First-principles data

crystal  space group  functional  result
LiHgNpO$_{5}$  C2/c, monoclinic  r2SCAN shifted to the HSE06 gap + spin-orbit coupling  static refractive index n(0) 2.15; ε$_{∞}$ 4.61; index of refraction at 589 nm 2.30; long-wavelength birefringence 0.136; birefringence (λ = 589 nm) 0.195; direct absorption onset at α = 1 μm⁻¹ 2.34 eV
TiCu$_{2}$Zn$_{3}$  P6$_{3}$/mmc, hexagonal  r²SCAN  density of states at the Fermi level 0.42 per eV per atom